Crystal	Space group	Theory	Volume [Å³/atom]
FrGdS2	R-3m, no. 166	r2SCAN+rVV10	30